An As atom occupying a Si lattice site neighboring a C atom occupying an O lattice site in α-quartz SiO2 (charge state 0, C1 symmetry) was studied in r2SCAN meta-GGA, where its carbon–oxygen bond distance in the defect center equals 1.360 angstrom and its total spin magnetic moment equals 1 μ_B.